First-principles data

Q: What does PET-OMAD-S (machine-learned potential) give for orthorhombic SnSi$_{2}$CGe$_{2}$ (space group Imm2, No. 44)?
A: The lowest zone-center optical phonon frequency (negative if imaginary) is 63.46 cm^-1.

Task: estimate the PBEsol result for HfWO4 (space group P21).
Answer: lowest zone-center optical phonon frequency (negative if imaginary) 114.4 cm^-1

Q: What does PBEsol give for hexagonal PdNi intermetallic (space group P$\bar{6}$m2, No. 187)?
A: The lowest zone-center optical phonon frequency (negative if imaginary) is 125.5 cm^-1.

Task: estimate the PET-OMat-S (machine-learned potential) result for rhombohedral PbGeCSi (space group R3m, No. 160).
Answer: lowest zone-center optical phonon frequency (negative if imaginary) 69.88 cm^-1

Task: estimate the SevenNet-0 (machine-learned potential) result for cubic Fe$_{3}$Sn intermetallic (space group Fm$\bar{3}$m, No. 225).
Answer: lowest zone-center optical phonon frequency (negative if imaginary) 115.7 cm^-1

Task: estimate the MACE-MPA-0 (machine-learned potential) result for trigonal In$_{3}$NPAs (space group P3m1, No. 156).
Answer: lowest zone-center optical phonon frequency (negative if imaginary) 44.35 cm^-1

Task: estimate the SevenNet-0 (machine-learned potential) result for TaNbN (space group P3m1).
Answer: lowest zone-center optical phonon frequency (negative if imaginary) 123.5 cm^-1

Task: estimate the PBEsol result for trigonal barium strontium silicide (Ba$_{2}$SrSi$_{6}$) (space group P$\bar{3}$m1, No. 164).
Answer: lowest zone-center optical phonon frequency (negative if imaginary) 65.16 cm^-1